Calculated properties

When Na2ThGeS4 [P2/m] is calculated with HSE, the calculated smallest direct gap is 2.49 eV, the calculated Eg (with SOC) is 2.20 eV and the calculated Eg^dir (with SOC) is 2.49 eV.